| formula | space group | theory | shear modulus of a randomly oriented polycrystal [GPa] | tensile modulus (isotropic) [GPa] | polycrystalline Poisson's ratio ν | elastic modulus C11 [GPa] | elastic modulus C12 [GPa] | elastic modulus C13 [GPa] | lab value |
|---|---|---|---|---|---|---|---|---|---|
| KNbO₃ (potassium niobium oxide) | Pm3̄m | r2SCAN+D3 | 127 | 315 | 0.236 | 436 | 81.0 | 81.0 | C11 = 255 GPa (cubic perovskite), C12 = 80 GPa (cubic perovskite) |